First-principles data

EV93 gives the (001) surface of NiTa2O6 (P42/mnm) (18.0 Å film) an E_vac − E_VBM of 6.13 eV. PBEsol+D3(BJ) predicts that the (11-20) surface plane of indium sulphide (R-3c, no. 167) (13.1 Å film) has an E_vac − E_VBM of 6.10 eV. DFT-PBEsol gives the (110) surface of CdSiP2 (I-42d) (10.0 Å film) an E_vac − E_VBM of 5.48 eV. WC predicts that the (010) surface plane of GaAlS2Se (Cm, no. 8) (7.5 Å film) has an E_vac − E_VBM of 5.75 eV. hybrid DFT (HSE06) gives the (010) surface plane of Ga3NP2 (Imm2, no. 44) (5.5 Å film) an E_vac − E_VBM of 6.04 eV. DFT (r2SCAN) predicts that the (010) surface plane of CdHg2SeTe2 (Cmc21, no. 36) (7.8 Å film) has an E_vac − E_VBM of 5.37 eV. hybrid DFT (HSE06) gives the (11-20) surface plane of CsHgBiF6 (P312, no. 149) (6.2 Å film) an E_vac − E_VBM of 8.19 eV. DFT (r2SCAN) gives the (100) surface plane of FrAuSe (Cmcm, no. 63) (10.9 Å film) an E_vac − E_VBM of 4.09 eV.